In₂ScS₄ in R-3m; r2SCAN+rVV10; ρ: 3.98 g cm⁻³; energy relative to the most stable decomposition products: 133 meV atom⁻¹; cohesive energy of the solid: 4.25 eV per atom; DOS at E_F: 0.48 per eV per atom
cubic BZO; r2SCAN+rVV10; ρ: 6.23 g cm⁻³; energy relative to the most stable decomposition products: -54 meV atom⁻¹; cohesive energy of the solid: 7.02 eV per atom [experiment: density 6.23 g/cm³ (cubic perovskite, theoretical density)]
Zn2GaO2N in P63mc; r²SCAN; ρ: 5.86 g cm⁻³; energy relative to the most stable decomposition products: 4 meV atom⁻¹; cohesive energy of the solid: 4.02 eV per atom
RePd3 in P-6m2; r2SCAN+rVV10; ρ: 14.38 g cm⁻³; energy relative to the most stable decomposition products: 32 meV atom⁻¹; cohesive energy of the solid: 5.32 eV per atom; DOS at E_F: 1.08 per eV per atom
Zn2Sn2Sb3As in C2; r2SCAN+rVV10; ρ: 5.70 g cm⁻³; energy relative to the most stable decomposition products: 11 meV atom⁻¹; cohesive energy of the solid: 2.83 eV per atom
Cu2In2Se3S in C2; r²SCAN; ρ: 5.49 g cm⁻³; energy relative to the most stable decomposition products: 2 meV atom⁻¹; cohesive energy of the solid: 3.47 eV per atom
monoclinic Cu2SiS3 in Cc; r²SCAN; ρ: 4.00 g cm⁻³; energy relative to the most stable decomposition products: 6 meV atom⁻¹; cohesive energy of the solid: 4.10 eV per atom [experiment: density 3.63 g/cm³ (low-temperature)]
In₂GeS in I-42d; r2SCAN+rVV10; ρ: 5.06 g cm⁻³; energy relative to the most stable decomposition products: 32 meV atom⁻¹; cohesive energy of the solid: 3.42 eV per atom